First-principles data

SnTe2 (space group R-3m)
functional: HSE06
remark: doubtful: it includes the strain energy of another functional's geometry
energy relative to the pyrite phase: 13.43 meV atom⁻¹

NiSe2 (space group P6_3/mmc)
functional: OFR2
remark: doubtful: it includes the strain energy of another functional's geometry
energy relative to the pyrite phase: 132.4 meV atom⁻¹